According to mTASK, CaUSi4 (space group Pmma) (2 + 2 superlattice) (remark: not the ground state) has an average DOS within approximately ±0.4 eV of the Fermi level of 0.710 states/eV per atom, a spin polarisation near the Fermi level of 32.72 % and a maximum atom-resolved spin moment of 2.310 Bohr magnetons.
At the r2SCAN meta-GGA level, CoPdMnNi (space group R3m) (1/1 SL) shows an average DOS within approximately ±0.4 eV of the Fermi level of 0.827 states/eV per atom, a spin polarisation near the Fermi level of -62.38 % and a maximum atom-resolved spin moment of 3.796 Bohr magnetons.